formula; space group; system; theory; calculated electronic band gap [eV]
monoclinic Sn2SiGeSe6; No. 4; -; DD-r²SCANH; 1.65
SrSiO3; P212121; on the lattice of BaSiO3; r²SCAN; 4.99